| compound | symmetry | case | functional | remark | result |
|---|---|---|---|---|---|
| tetragonal tungsten disilicide | I4/mmm | Nb impurity, rich limits set by the pure elements or spontaneous vacancies, ignoring other compounds | optB86b-vdW on r²SCAN geometries | not checked against measurements; may not be converged with the cell's size; this route is in doubt | equilibrium activation energy of diffusion as an interstitial, from its most stable site (W-rich) 9.67 eV; equilibrium activation energy of diffusion as an interstitial, from its most stable site (Si-rich) 10.59 eV |
| orthorhombic molybdenum mononitride | Pnma | Li impurity, rich limits set by the pure elements or spontaneous vacancies, ignoring other compounds | DFT (r2SCAN) | not checked against measurements; the perfect host can distort, which makes this less sure; this route is in doubt | equilibrium activation energy of diffusion as an interstitial, from its most stable site (Mo-rich) 5.92 eV; equilibrium activation energy of diffusion as an interstitial, from its most stable site (N-rich) 6.94 eV |